First-principles data

ZrSi3C2Ge2 [P3m1] was studied in vdW-DF-cx, where its energy of formation equals 0.05 eV per atom.
Within PBEsol, Sr₂MnReO₆ [Fm-3m] (remark: doubtful) is found to have an energy of formation of -2.26 eV per atom.
InAu2Sb2 [I4/mmm] was studied in PBE, where its energy of formation equals 0.04 eV per atom.
Within PBE, a two-dimensional structure of ZrSSe is found to have an energy of formation of -1.46 eV per atom.
Within WC, MgAl [R-3m] is found to have an energy of formation of 0.03 eV per atom.
Within r²SCAN, In₃Sn [C2/m] is found to have an energy of formation of 0.06 eV per atom.
Y₃Fe₃Ga₄Al₄ [Immm] was studied in PBE, where its energy of formation equals -0.45 eV per atom.
NiSe [P4/nmm] was studied in PET-OMat-S (machine-learned potential) (remark: doubtful: it includes the strain energy of another functional's geometry), where its energy of formation equals -0.23 eV per atom. Experimentally, NiSe (phase not stated) has a formation enthalpy of -74.9 kJ/mol (298 K).
Within MACE-MPA-0 (machine-learned potential), TaWReAsP₂ [Cm] is found to have an energy of formation of -0.33 eV per atom.
In4BAs2Sb3 [R3m] was studied in PBE (remark: doubtful: it includes the strain energy of another functional's geometry), where its energy of formation equals 0.10 eV per atom.
HfWN₂ [Imm2] was studied in PBE, where its energy of formation equals -0.82 eV per atom.
Ga₂AlP₂Sb [P3m1] was studied in TPSS, where its energy of formation equals -0.31 eV per atom.
Sr2SnTiO6 [Fm-3m] was studied in SevenNet-l3i5 (machine-learned potential), where its energy of formation equals -2.67 eV per atom.
Within PBEsol, RhCu₃ [Cmme] is found to have an energy of formation of 0.12 eV per atom.
Within PBE, NaKNbSe2 [P3m1] is found to have an energy of formation of -0.65 eV per atom.
Within r²SCAN, ordered W₀.₂₅Mo₀.₇₅Si₂ [C2/m] is found to have an energy of formation of -0.42 eV per atom.
Within r²SCAN, ordered Si₀.₅Ge₂.₅N₄ [Pm] (remark: doubtful: two programs disagree under PBEsol) is found to have an energy of formation of -0.38 eV per atom.
ordered Mg₀.₅Zn₀.₅O [P3m1] was studied in LDA (remark: doubtful: it includes the strain energy of another functional's geometry), where its energy of formation equals -2.36 eV per atom.
Within PBE, Li₂AgAl [F-43m] is found to have an energy of formation of -0.26 eV per atom.
Within r²SCAN, Y₄As₂Te₃ [P-6m2] is found to have an energy of formation of -1.19 eV per atom.
zinc blende Sn₀.₅Ge₀.₅ was studied in MACE-MPA-0 (machine-learned potential), where its energy of formation equals 0.02 eV per atom.
Within PBE+U, CuCrNbO₄ [C222₁] is found to have an energy of formation of -2.15 eV per atom.
CdGe₂SiS₅ [Cm] was studied in PET-OMat-S (machine-learned potential), where its energy of formation equals -0.28 eV per atom.
AlN was studied in MS2, where its energy of formation equals -1.48 eV per atom. In the lab, AlN (P63mc) shows a formation enthalpy of -318 kJ/mol (298.15 K).